transition-state theory on r²SCAN+rVV10 run on bare W(110), reaction Ru(EtCp)2 → C14H17Ru* + H* (by C-H scission; Ru(EtCp)2 = bis(ethylcyclopentadienyl)ruthenium) at a full inhibitor layer of aniline (bound by aniline → C6H6N* + ½ H2; 2.7 per nm²), less one molecule per cell,, 1.48 nm² cell, gas at 10 Pa (remark: not checked against measurements; a higher saddle may lie on the way; a spectator ligand has slipped on or left its metal; an unconfirmed saddle; assumes that the H is carried off; with estimated vibrations) finished: log10 of the net rate per site in s⁻¹, ignoring competing reactions (150 °C) = 4.1, log10 of the net rate per site in s⁻¹, ignoring competing reactions (250 °C) = 3.5, log10 of the net rate per site in s⁻¹, ignoring competing reactions (350 °C) = 2.8
transition-state theory on rev-vdW-DF2//r²SCAN+rVV10 run on Ru (0001), bare, reaction Ru(acac)2(CO)2 → Ru(acac)(CO)2* + acac* (Ru(acac)2(CO)2 = bis(acetylacetonato)dicarbonylruthenium) at a full inhibitor layer of acetic acid (bound by AcOH → C2H3O2* + ½ H2; 7.6 per nm²), less one molecule per cell,, 1.57 nm² surface unit cell, gas-phase pressure of 10 Pa (remark: not checked against measurements; a surface atom is drawn up, over an unknown barrier; from a constrained structure, not a true saddle; its electronic state is in doubt; the final products' energy is unknown; with estimated vibrations) finished: log10 of the net rate per site in s⁻¹, ignoring competing reactions (150 °C) = -65.3, log10 of the net rate per site in s⁻¹, ignoring competing reactions (250 °C) = -53.5, log10 of the net rate per site in s⁻¹, ignoring competing reactions (350 °C) = -45.5
transition-state theory on optB88-vdW//r²SCAN+rVV10 run on bare TiN(100), reaction MoO2Cl2 → MoO2Cl* + Cl* at a full inhibitor layer of iodoethane (bound by EtI → C2H5* + I*; 1.7 per nm²), 1.78 nm² cell, gas at 10 Pa (remark: not checked against measurements; the product can fall back, so it assumes a further step that takes 1 s; with estimated vibrations) finished: log10 of the net rate per site in s⁻¹, ignoring competing reactions (250 °C) = -1.5, log10 of the net rate per site in s⁻¹, ignoring competing reactions (400 °C) = -1.0, log10 of the net rate per site in s⁻¹, ignoring competing reactions (550 °C) = -0.6
transition-state theory on rev-vdW-DF2//r²SCAN+rVV10 run on bare Mo(110), reaction MoCl5 → MoCl4* + Cl* at a full inhibitor layer of octylphosphonic acid (bound by OctPO3H2 → PC8H18O3* + ½ H2; 5.9 per nm²), less one molecule per cell,, 1.54 nm² cell, gas at 10 Pa (remark: not checked against measurements; a product has no bond to the surface, and might desorb; each molecule is taken to wait as the bound ion; from a constrained structure, not a true saddle; the adsorbed precursor is ionized, so this holds only at about one per cell; the reference layer relaxed to a lower form; the top may be a constrained point on the way into the layer; with estimated vibrations) finished: log10 of the net rate per site in s⁻¹, ignoring competing reactions (250 °C) = -11.8, log10 of the net rate per site in s⁻¹, ignoring competing reactions (400 °C) = -9.4, log10 of the net rate per site in s⁻¹, ignoring competing reactions (550 °C) = -7.8
transition-state theory on HSE06-D3(BJ)//r²SCAN+rVV10 run on amorphous SiO2 with 4.1 OH per nm², reaction [C6H5O]* + Ru(EtCp)2 → EtCp* + [C6H5O]Ru(EtCp) (Ru(EtCp)2 = bis(ethylcyclopentadienyl)ruthenium) at a full inhibitor layer of phenol (bound by phenol + OH* → C6H5O* + H2O; 4.1 per nm²), 1.45 nm² cell, gas at 10 Pa (remark: not checked against measurements; from a constrained structure, not a true saddle; one patch of a glass that a learned potential made; the final products' energy is unknown; the slab has a lower form; with estimated vibrations) finished: log10 of the net rate per site in s⁻¹, ignoring competing reactions (150 °C) = -65.7, log10 of the net rate per site in s⁻¹, ignoring competing reactions (250 °C) = -53.7, log10 of the net rate per site in s⁻¹, ignoring competing reactions (350 °C) = -45.6
transition-state theory on r²SCAN+rVV10 run on amorphous MoO3 slab with a surface OH density of 4.1 per nm², modeling the native oxide on molybdenum, reaction [C4H9O3P]H* + MoCl5 → [C4H9O3P]MoCl4* + HCl at a full inhibitor layer of butylphosphonic acid (bound by BuPO3H2 + OH* → PC4H10O3* + H2O; 3.4 per nm²), 1.46 nm² surface unit cell, gas-phase pressure of 10 Pa (remark: not checked against measurements; a chelated product may be lower; from a constrained structure, not a true saddle; one patch of a glass that a learned potential made; the products lie above the transition state; the separated products may be too high; with estimated vibrations) finished: log10 of the net rate per site in s⁻¹, ignoring competing reactions (250 °C) = -1.0, log10 of the net rate per site in s⁻¹, ignoring competing reactions (400 °C) = -0.4, log10 of the net rate per site in s⁻¹, ignoring competing reactions (550 °C) = -0.1
transition-state theory on HSE06-D3(BJ)//r²SCAN+rVV10 run on unpassivated a-HfO2 slab without adsorbates, reaction O-[C3H9Si]* + Hf(NMe2)4 → O-Hf(NMe2)3* + [C3H9Si]NMe2 (Hf(NMe2)4 = tetrakis(dimethylamido)hafnium) at a full inhibitor layer of (dimethylamino)trimethylsilane (bound by SiMe3(NMe2) → SiC3H9* + C2H6N*; 0.8 per nm²), 1.19 nm² surface unit cell, gas-phase pressure of 10 Pa (remark: not checked against measurements; one patch of a glass that a learned potential made; with estimated vibrations) finished: log10 of the net rate per site in s⁻¹, ignoring competing reactions (150 °C) = -3.2, log10 of the net rate per site in s⁻¹, ignoring competing reactions (250 °C) = -2.4, log10 of the net rate per site in s⁻¹, ignoring competing reactions (350 °C) = -3.4
transition-state theory on rev-vdW-DF2//r²SCAN+rVV10 run on (2×1)-reconstructed Si(100) with each dimer capped by one OH and one H (OH groups all on the same side of the row), reaction O-[C3H9Si]* + HfCl4 → O-HfCl3* + [C3H9Si]Cl at a full inhibitor layer of (dimethylamino)trimethylsilane (bound by SiMe3(NMe2) + H* → SiC3H9* + C2H7N; 3.4 per nm²), less one molecule per cell,, 1.18 nm² surface unit cell, gas-phase pressure of 10 Pa (remark: not checked against measurements; with estimated vibrations) finished: log10 of the net rate per site in s⁻¹, ignoring competing reactions (150 °C) = -15.5, log10 of the net rate per site in s⁻¹, ignoring competing reactions (250 °C) = -12.8, log10 of the net rate per site in s⁻¹, ignoring competing reactions (350 °C) = -10.9
transition-state theory on r²SCAN+rVV10 run on bare Pt(111), reaction Ru(acac)2(CO)2 → C12H13O6Ru* + H* (by C-H scission; Ru(acac)2(CO)2 = bis(acetylacetonato)dicarbonylruthenium), 1.67 nm² cell, gas at 10 Pa (remark: this method missed its lab check on sticking probabilities; assumes that the H is carried off; the adsorbed molecule has a nearly broken bond) finished: log10 of the net rate per site in s⁻¹, ignoring competing reactions (150 °C) = 4.0, log10 of the net rate per site in s⁻¹, ignoring competing reactions (250 °C) = 4.1, log10 of the net rate per site in s⁻¹, ignoring competing reactions (350 °C) = 4.0, log10 of the net rate per site in s⁻¹, ignoring competing reactions (450 °C) = 4.0
transition-state theory on optB88-vdW//r²SCAN+rVV10 run on non-crystalline Si3N4 with areal densities of 4.3 F and 4.3 NH per square nanometre, reaction N-H* + Hf(MeCp)2Me(OMe) → N-Hf(MeCp)2Me* + MeOH (Hf(MeCp)2Me(OMe) = methoxo(methyl)bis(methylcyclopentadienyl)hafnium), 1.16 nm² surface unit cell, gas-phase pressure of 10 Pa (remark: r2SCAN+rVV10 missed its lab check on sticking probabilities; its edge-sharing tetrahedra may be unusually reactive; one patch of a glass that a learned potential made; the slab has a lower form; with estimated vibrations) finished: log10 of the net rate per site in s⁻¹, ignoring competing reactions (150 °C) = -3.7, log10 of the net rate per site in s⁻¹, ignoring competing reactions (250 °C) = -3.8, log10 of the net rate per site in s⁻¹, ignoring competing reactions (350 °C) = -3.7, log10 of the net rate per site in s⁻¹, ignoring competing reactions (450 °C) = -3.7
transition-state theory on optB88-vdW//r²SCAN+rVV10 run on Cu (111), bare, reaction [C6H6N]* + TiI4 → I* + [C6H6N]TiI3 at a full inhibitor layer of aniline (bound by aniline → C6H6N* + ½ H2; 5.4 per nm²), less one molecule per cell,, 1.48 nm² surface unit cell, gas-phase pressure of 10 Pa (remark: not checked against measurements; a lower path may exist; from a constrained structure, not a true saddle; the final products' energy is unknown; with estimated vibrations) finished: log10 of the net rate per site in s⁻¹, ignoring competing reactions (250 °C) = -20.0, log10 of the net rate per site in s⁻¹, ignoring competing reactions (400 °C) = -15.7, log10 of the net rate per site in s⁻¹, ignoring competing reactions (550 °C) = -12.9
transition-state theory on r²SCAN+rVV10 run on amorphous Ta2O5 with 4.7 OH per 100 Å² of surface, reaction Ru(PhEt)(Et-chd) → RuC8H12* + C8H10* (and then C8H10 leaves to the gas; Ru(PhEt)(Et-chd) = (1-ethyl-1,4-cyclohexadiene)(ethylbenzene)ruthenium), 1.27 nm² surface unit cell, gas-phase pressure of 10 Pa (remark: this method missed its lab check on sticking probabilities; a lower path may exist; an upper limit; crowded by its periodic images; one patch of a glass that a learned potential made; the saddle may be that of another motion; the slab has a lower form) finished: log10 of the net rate per site in s⁻¹, ignoring competing reactions (150 °C) = -7.1, log10 of the net rate per site in s⁻¹, ignoring competing reactions (250 °C) = -4.6, log10 of the net rate per site in s⁻¹, ignoring competing reactions (350 °C) = -4.0, log10 of the net rate per site in s⁻¹, ignoring competing reactions (450 °C) = -3.6
transition-state theory on optB88-vdW//r²SCAN+rVV10 run on disordered RuO2 layer on Ru(0001), with 3.8 OH per nm² (a model of ruthenium's native oxide), reaction Mo(NtBu)2(NMe2)2 → Mo(NtBu)2(NMe2)* + NMe2* (Mo(NtBu)2(NMe2)2 = bis(tert-butylimido)bis(dimethylamido)molybdenum), 1.57 nm² surface unit cell, gas-phase pressure of 10 Pa (remark: r2SCAN+rVV10 missed its lab check on sticking probabilities; a structure isn't fully relaxed; includes a change of the surface's moments; its electronic state is in doubt; one patch of a glass that a learned potential made; the product can fall back, so it assumes a further step that takes 1 s; with estimated vibrations) finished: log10 of the net rate per site in s⁻¹, ignoring competing reactions (150 °C) = -9.0, log10 of the net rate per site in s⁻¹, ignoring competing reactions (250 °C) = -5.3, log10 of the net rate per site in s⁻¹, ignoring competing reactions (350 °C) = -4.3, log10 of the net rate per site in s⁻¹, ignoring competing reactions (450 °C) = -3.8
transition-state theory on r²SCAN+rVV10 run on Co (0001), bare, reaction Hf(NEtMe)4 → C12H31HfN4* + H* (by C-H scission; Hf(NEtMe)4 = tetrakis(ethylmethylamido)hafnium), 1.47 nm² surface unit cell, gas-phase pressure of 10 Pa (remark: this method missed its lab check on sticking probabilities; assumes that the H is carried off; with estimated vibrations) finished: log10 of the net rate per site in s⁻¹, ignoring competing reactions (150 °C) = 4.1, log10 of the net rate per site in s⁻¹, ignoring competing reactions (250 °C) = 4.1, log10 of the net rate per site in s⁻¹, ignoring competing reactions (350 °C) = 4.0, log10 of the net rate per site in s⁻¹, ignoring competing reactions (450 °C) = 4.0
transition-state theory on r²SCAN+rVV10 run on amorphous Al2O3 with 7.2 OH per nm², reaction C7H5O2* + H* → PhCOOH at a full inhibitor layer of benzoic acid (bound by PhCOOH + OH* → C7H5O2* + H2O; 4.5 per nm²), 1.11 nm² cell (remark: this method missed its lab check on layers' densities and losses; one patch of a glass that a learned potential made; the saddle may be that of another motion; the slab has a lower form) finished: log10 of the net rate per site in s⁻¹, ignoring competing reactions (150 °C) = -1.1, log10 of the net rate per site in s⁻¹, ignoring competing reactions (250 °C) = 1.7, log10 of the net rate per site in s⁻¹, ignoring competing reactions (350 °C) = 3.6, log10 of the net rate per site in s⁻¹, ignoring competing reactions (450 °C) = 4.9
transition-state theory on optB88-vdW//r²SCAN+rVV10 run on bare C54-TiSi2(001) slab, reaction MoO2Cl2 → MoO2Cl* + Cl* at a full inhibitor layer of bis(dimethylamino)dimethylsilane (bound by SiMe2(NMe2)2 → SiC4H12N* + C2H6N*; 1.3 per nm²), less one molecule per cell,, 1.57 nm² surface unit cell, gas-phase pressure of 10 Pa (remark: not checked against measurements; an upper limit; its electronic state is in doubt; other bonds change too; the slab has a lower form; with estimated vibrations) finished: log10 of the net rate per site in s⁻¹, ignoring competing reactions (250 °C) = 4.2, log10 of the net rate per site in s⁻¹, ignoring competing reactions (400 °C) = 4.2, log10 of the net rate per site in s⁻¹, ignoring competing reactions (550 °C) = 4.1